DFT results

Formula & Space group & System & Method & Remark & Result \\
\hline
TiC & No. 225 & Ga_{Ti} center, rich limits set by the pure elements or spontaneous vacancies, ignoring other compounds & r²SCAN & not checked against measurements & Ga impurity formation energy in the Ti-rich limit, referenced to bulk Ga 4.38 eV; Ga impurity formation energy in the C-rich limit, referenced to bulk Ga 3.58 eV \\
fluorinated α-Al₂O₃(0001), θ(F) = 10.2 nm⁻² & - & ligand transfer F* + AlH(CH3)2 → H* + AlF(CH3)2, which hands H to a top Al atom (originally bonded to 2 O and 2 F), 1.37 nm² cell & r²SCAN+rVV10 & this method missed its lab check on barriers; a higher saddle may lie on the way; a lower path may exist; the saddle may be that of another motion; the starting site has a lower form & intrinsic barrier from the adsorbed state 0.23 eV; transition state energy with respect to the separated reactants -1.60 eV; reverse barrier from the adsorbed products 0.61 eV; overall barrier including desorption (largest rise from any state to a later one) 1.98 eV \\
the gas-phase protolysis Al(CH3CH(CH3)O)(CH3)2 + N2H4 → Al(CH3CH(CH3)O)(NH2NH)(CH3) + CH4 & - & - & PW6B95-D3(BJ)//ωB97X-D3(BJ) & the same calculation in ωB97M-V missed its lab check on activation energies & 298 K activation enthalpy for the singlet channel measured from the separated-reactant asymptote 21.1 kJ/mol \\
Os & P63/mmc & in tension along [10-10], other stresses relaxed & r²SCAN & - & lateral strain in the [1̄21̄0] direction at 1% elongation -0.2 %; lateral strain in the [1̄21̄0] direction at 2.5% elongation -0.5 %; lateral strain in the [1̄21̄0] direction at 5% elongation -0.9 %; lateral strain in the [1̄21̄0] direction at 7.5% elongation -1.3 %; lateral strain in the [1̄21̄0] direction at 10% elongation -1.4 %; lateral strain in the [1̄21̄0] direction at 12.5% elongation -1.7 % \\
α-cristobalite SiO₂(101) surface with 4.9 single silanol groups per nm² & - & band of the C-H stretch of CH bonded to two O (one mode per cell) at the reacting site after the step O-Ru(C5H5)* + HCOOH → O-Ru(O2CH)* + CpH (earlier: RuCp2 binds at O-H and loses Cp as CpH), 1.6 nm² cell & GGA-PBEsol & such values missed their lab check in r2SCAN+rVV10; the product may have lower forms & ν̃_harm 3027 1/cm \\
amorphous Y2Si2O7 & - & reaction Si-O + NH3 → Si-NH2 + H-O of one molecule with one Si-O bond, at one 1.64 Å bond picked as typical, with the attacked Si bonded to 4 O, and the leaving O to 2 Si and 1 Y at angles of 101° and 121° to the bond & transition-state theory on r²SCAN+rVV10 & not checked against measurements; a learned potential made the glass; other bonds change too; the search is unsure in glasses with a metal; the highest of 2 saddles; rough, as the saddle's unstable mode wasn't resolved; includes a lasting rearrangement of the glass; no tunnelling or back reaction & log10 of the rate in s⁻¹, normalized per bond, at the equilibrium gas loading for 1 bar and 400 °C -14.4; log10 of the rate in s⁻¹, normalized per bond, at the equilibrium gas loading for 1 bar and 900 °C -6.5 \\
wz-AlN with O impurities on 6.25% of anion lattice sites, compensated by vacancies on 2.08% of cation lattice sites & - & (0001) film at +2% biaxial strain, Al47N45O3 cell, uniform polarization reversal through the layered hexagonal structure & HSE06 on r²SCAN+rVV10 geometries & - & calculated bandgap (at the transition state) 4.94 eV \\
HfZrO4 & Cmmm & Pt on Zr's site, with the pure elements as reservoirs & HSE & a hybrid suits this metal reservoir poorly; not checked against measurements & ΔHf (EF = E_VBM + Eg/2) 9.61 eV; preferred defect charge q with the electron chemical potential at mid-gap 0.00 e; E_f(q = +2, EF = E_VBM) 8.51 eV; E_f(q = +1, EF = E_VBM) 8.78 eV; E_f(q = 0, EF = E_VBM) 9.61 eV; E_f(q = -1, EF = E_VBM) 12.96 eV \\